Calculated properties

| formula | symmetry | system | functional | result |
|---|---|---|---|---|
| tetrafluorogermane | C2/c, #15 | +1% biaxial strain parallel to (010) | HSE06+D3 | calculated smallest valence-to-conduction band gap at the same k-point 8.355 eV; E(ε) − E(0) -0.615 meV/atom; average of the two in-plane principal stresses (tension taken as positive) 0.159 GPa |
| Sn<sub>2</sub>HfS<sub>6</sub> | C2/m, #12 | - | HSE12s | calculated smallest valence-to-conduction band gap at the same k-point 2.046 eV |